Computed values

PET-OMat-S (machine-learned potential) run on monoclinic Sr2Ag3In in Cm, no. 8 finished: K0 = 37 GPa
PBEsol run on Al2Ga4PAs5 in Pmm2 finished: K0 = 73 GPa
rVV10 run on monoclinic HfRuI4Br2 in C2/m, no. 12 finished: K0 = 17 GPa
PBEsol run on hexagonal Zr3NiAgCuAl3 in P-6, no. 174 finished: K0 = 134 GPa
MACE-MPA-0 (machine-learned potential) run on tetragonal Mg2SiGeAs4 in I-4, no. 82 finished: K0 = 61 GPa
PET-OMat-S (machine-learned potential) run on orthorhombic CaSnSSe in Pmm2, no. 25 finished: K0 = 42 GPa
PBEsol run on V3Mo in Immm finished: K0 = 216 GPa
PBEsol run on orthorhombic HfTa2WC4 in Pmm2, no. 25 finished: K0 = 330 GPa